CAM-B3LYP gives red oxygen (O) (at 6 gigapascals) a computed energy gap of 4.45 eV. hybrid DFT (HSE06) gives Lu2AsTe (P63/mmc) a computed energy gap of 0.00 eV.